crystal, case, theory, remark, result
O-vacancy defect near the interface of an amorphous HfO2 film on amorphous Al2O3, 5.5 Å into the amorphous HfO2 from interface 1, TASK, one site in one model; a metastable level in HSE06; the same calculation in HSE06 missed its lab check, +1/0 CTL referenced to the VBM of amorphous HfO2 3.79 eV
O interstitial near the amorphous HfO2/amorphous SiO2 interface, "1.0 Å into the amorphous HfO2 from interface 2, bonded to 2 Hf + 1 O at charge +2, bonded to 2 Hf + 1 Si at charge -2", r2SCAN, one site in one model; the defect moves or rebonds away from this site; not converged with the cell's size; the same calculation in HSE06 missed its lab check, 0/-2 CTL referenced to the VBM of amorphous HfO2 1.40 eV